SRO(001) slab in Pnma, slab thickness = 11.1 Å by r²SCAN → electronic DOS in a window of about ±0.2 eV centered on the Fermi energy 0.921 states/eV per atom